r2SCAN meta-GGA predicts that Ca2Ag3InSn4 [P-4m2, tetragonal] has a resistivity times mean free path along worst axis of 139 ×10⁻¹⁶ Ω m².